Calculated properties

When Sc4PtNi2Sn (space group R-3m) (with the lattice vectors of Sc4PtNi2Ga) is calculated with MACE-MPA-0 (machine-learned potential), the elastic stiffness coefficient c44 is 19.66 GPa, the polycrystalline Poisson's ratio ν (Hill average) is 0.399, the polycrystalline longitudinal sound velocity is 4.624 km/s, the polycrystalline transverse sound velocity is 1.898 km/s and the θD from elastic constants is 247.7 K.
We ran PET-OMat-S (machine-learned potential) on Sc5InGaN7 (space group R3m) and found that its elastic stiffness coefficient c44 is 107.0 GPa, its polycrystalline Poisson's ratio ν (Hill average) is 0.241, its polycrystalline longitudinal sound velocity is 8.164 km/s, its polycrystalline transverse sound velocity is 4.768 km/s and its θD from elastic constants is 697.7 K.